According to LAK + defect scattering theory, the Cl_i defect in AuAl2 (Fm-3m) (with one gold atom dislodged from its original site) (remark: not checked against measurements; less reliable, as a host atom has left its site; spin-orbit coupling would change it) has a dilute-limit defect resistivity per at.% of 19.8 μΩ cm per at.%. At the PBEsol + defect scattering theory level, the rearranged defect that replaces one Al with C in LiAl (Fd-3m) (remark: not checked against measurements; may depend on the cell's size) shows a dilute-limit defect resistivity per at.% of 172 μΩ cm per at.%. According to LAK + defect scattering theory, F at a vacancy of Cu near Cu on Al's site in CuAl (C2/m) (replacing one 4i Al atom whose nearest neighbor is Cu at 2.43 Å, cell with β = 125°) (remark: not checked against measurements; less reliable, as a host atom has left its site) has a direction-averaged residual resistivity per atomic percent in the dilute limit of 20.2 μΩ cm per at.%. According to r2SCAN + defect scattering theory, one extra Si atom in Ni3Si (Pm-3m) (on a Ni site, having kicked out the Ni atom) (remark: not checked against measurements; less reliable, as a host atom has left its site) has a dilute-limit defect resistivity per at.% of 111 μΩ cm per at.%. According to r2SCAN + defect scattering theory, the (O_i + Va_Al) complex in Al2Ti (Cmmm) (Al vacancy at Wyckoff 2b, a < b) (remark: not checked against measurements) has a direction-averaged residual resistivity per atomic percent in the dilute limit of 31.7 μΩ cm per at.%, an a-axis residual resistivity per atomic percent in the dilute limit of 21.1 μΩ cm per at.%, a specific residual resistivity along the b axis (dilute limit) of 29.4 μΩ cm per at.% and a dilute-limit defect resistivity per at.% for current along c of 44.6 μΩ cm per at.%. According to PBEsol + defect scattering theory, interstitial C next to a vacancy of Sc in Al3Sc (Pm-3m) (remark: not checked against measurements; probably only metastable against splitting into two defects) has a dilute-limit defect resistivity per at.% of 21.3 μΩ cm per at.%. At the PBEsol + defect scattering theory level, off-center O on the Ru site in Ru2Si (Pnma) (Wyckoff 4c site of Ru, shortest interatomic distance 2.44 Å (to Si)) (remark: not checked against measurements) shows a direction-averaged residual resistivity per atomic percent in the dilute limit of 55.6 μΩ cm per at.%. At the r2SCAN + defect scattering theory level, one extra Cl atom in RhSi (Pnma) (on a Si site, having kicked out the Si atom) (remark: not checked against measurements; only the initial slope, as a whole at.% may add far less; less reliable, as a host atom has left its site; may depend on the cell's size) shows a direction-averaged residual resistivity per atomic percent in the dilute limit of 235 μΩ cm per at.%, an a-axis residual resistivity per atomic percent in the dilute limit of 483 μΩ cm per at.%, a specific residual resistivity along the b axis (dilute limit) of 77.9 μΩ cm per at.% and a dilute-limit defect resistivity per at.% for current along c of 143 μΩ cm per at.%.